Simulation summary

r2SCAN run on trigonal NiCuAl3 (11-20) in P-3m1, no. 164, t_film = 8.1 Å (remark: doubtful) finished: near-Fermi-level density of states (DOS, window half-width ≈ 0.2 eV) = 0.342 states/eV per atom
PBE run on trigonal Ti2NCl (10-10) in P-3m1, no. 164, t_film = 5.3 Å (remark: doubtful) finished: near-Fermi-level density of states (DOS, window half-width ≈ 0.2 eV) = 0.432 states/eV per atom
LDA run on HfZrTiSe6 in Cm, sheet, 2 layers (remark: doubtful) finished: near-Fermi-level density of states (DOS, window half-width ≈ 0.2 eV) = 0.141 states/eV per atom
PBE run on rhombohedral MgAg (10-10) in R-3m, no. 166, t_film = 4.3 Å (remark: doubtful) finished: near-Fermi-level density of states (DOS, window half-width ≈ 0.2 eV) = 0.439 states/eV per atom
PBE run on orthorhombic AgCuPdSn (100) in Pmn21, no. 31, t_film = 4.5 Å finished: near-Fermi-level density of states (DOS, window half-width ≈ 0.2 eV) = 0.549 states/eV per atom
LDA run on monoclinic TiGeSi (010) in C2/c, no. 15, t_film = 4.2 Å finished: near-Fermi-level density of states (DOS, window half-width ≈ 0.2 eV) = 0.774 states/eV per atom
PBEsol run on hcp Rh in P63/mmc, (0001) surface, 8.8 Å film (remark: doubtful: the k-mesh, or the interpolation on it, may be too coarse) finished: near-Fermi-level density of states (DOS, window half-width ≈ 0.2 eV) = 1.924 states/eV per atom
PBE run on monoclinic Mn2SiGe (100) in P21, no. 4, t_film = 9.3 Å finished: near-Fermi-level density of states (DOS, window half-width ≈ 0.2 eV) = 0.646 states/eV per atom, spin polarization ratio near the Fermi energy = -10.04 %, highest spin moment of any atom = 2.923 μ_B
PBE run on orthorhombic iron tetraboride (FeB4) in Pnnm, no. 58 finished: near-Fermi-level density of states (DOS, window half-width ≈ 0.2 eV) = 0.346 states/eV per atom
LDA run on Ta2N in P-3m1, (10-10) surface, 10.8 Å film finished: near-Fermi-level density of states (DOS, window half-width ≈ 0.2 eV) = 0.607 states/eV per atom
PW91 run on cubic MnRh (110) in Pm-3m, no. 221, t_film = 12.7 Å finished: near-Fermi-level density of states (DOS, window half-width ≈ 0.2 eV) = 0.905 states/eV per atom, spin polarization ratio near the Fermi energy = 53.80 %, highest spin moment of any atom = 3.956 μ_B
r2SCAN run on TiCoCuAl in Pmm2, (110) surface, 4.4 Å film finished: near-Fermi-level density of states (DOS, window half-width ≈ 0.2 eV) = 0.829 states/eV per atom